{"formula": "TiRh", "sg": "P4/mmm", "case": "+2% biaxial strain in the (001) plane", "xc": "GW (G₀W₀@PBEsol)", "mean density of states in a window of roughly ±0.2 eV centred on EF [states/eV per atom]": 1.171, "average electron speed at the Fermi level [10⁵ m/s]": 3.544}
{"formula": "IrAgCu2Al4 intermetallic", "sg": "P3m1", "case": "under uniaxial strain of +1.6% in the [0001] direction, other dimensions fixed", "xc": "MN12-L", "mean density of states in a window of roughly ±0.2 eV centred on EF [states/eV per atom]": 0.223}
{"formula": "PdLi8 intermetallic", "sg": "I4/mmm", "xc": "rSCAN", "mean density of states in a window of roughly ±0.2 eV centred on EF [states/eV per atom]": 0.360}
{"formula": "titanium manganese selenide (TiMnSe8)", "sg": "P422", "xc": "GGA-PBEsol", "mean density of states in a window of roughly ±0.2 eV centred on EF [states/eV per atom]": 0.242}
{"formula": "HfTa2VC3", "sg": "R3m", "xc": "GGA-PBEsol", "mean density of states in a window of roughly ±0.2 eV centred on EF [states/eV per atom]": 0.619}
{"formula": "HfWSiGe", "sg": "P2_1/m", "xc": "r²SCAN", "mean density of states in a window of roughly ±0.2 eV centred on EF [states/eV per atom]": 0.386}
{"formula": "In4NP2Sb", "sg": "Pmm2", "xc": "GGA-PBEsol", "mean density of states in a window of roughly ±0.2 eV centred on EF [states/eV per atom]": 0.215}
{"formula": "Mo8Co intermetallic", "sg": "I4/mmm", "xc": "GGA-PBEsol", "remark": "doubtful: two programs disagree under PBEsol", "mean density of states in a window of roughly ±0.2 eV centred on EF [states/eV per atom]": 0.878, "maximum site-projected spin moment [μB]": 1.540}
{"formula": "CaCuAsF", "sg": "P4/nmm", "case": "+1% axial strain in the [100] direction", "xc": "WC", "mean density of states in a window of roughly ±0.2 eV centred on EF [states/eV per atom]": 0.437}
{"formula": "tantalum mercury nitride (Ta3HgN)", "sg": "Cmcm", "xc": "HSE", "mean density of states in a window of roughly ±0.2 eV centred on EF [states/eV per atom]": 0.334}
{"formula": "Ti2WAl2 intermetallic", "sg": "P4/mbm", "xc": "vdW-DF2", "mean density of states in a window of roughly ±0.2 eV centred on EF [states/eV per atom]": 0.757}
{"formula": "ordered Ta0.5Nb0.5C", "sg": "P-6m2", "xc": "SCAN", "mean density of states in a window of roughly ±0.2 eV centred on EF [states/eV per atom]": 0.350}